Computed values

[r²SCAN] lanthanum lutetium oxide (#148): crystal density = 7.752 g/cm3, mean NN distance = 2.236 Å, cell length a = 5.886 Å, c = 15.50 Å, average distance from the Lu site to its 6 nearest neighbors = 2.246 Å